Calculated properties

1. SnWTa2 (space group P42/mmc): r²SCAN net spin moment 0.00 μB per atom
2. AuZr3 (space group Pm-3m): r²SCAN net spin moment 0.00 μB per atom
3. CaGaN (space group P4/nmm): r²SCAN+rVV10 net spin moment 0.00 μB per atom
4. InY2N (space group Cmcm): r²SCAN (remark: the magnetic order is undecided) net spin moment 0.15 μB per atom
5. SnAg4 (space group P21/m): r²SCAN+rVV10 net spin moment 0.00 μB per atom
6. CdHg2SeS2 (space group Imm2): r²SCAN+rVV10 net spin moment 0.00 μB per atom
7. Tl3Ca4O9 (space group C2/m): r²SCAN+rVV10 net spin moment 0.06 μB per atom
8. Y16C7SbS8 (space group P-1): HSE net spin moment 0.00 μB per atom
9. Mo4VSi3 (space group I4/mcm): r²SCAN net spin moment 0.00 μB per atom
10. SnHfY (space group I4/mmm): GGA-PBEsol net spin moment 0.00 μB per atom
11. Nd2Pt2O7 (space group Fd-3m): HSE (remark: 4f moments left out) net spin moment 0.00 μB per atom
12. IrMnNb (space group Imma): r²SCAN net spin moment 0.00 μB per atom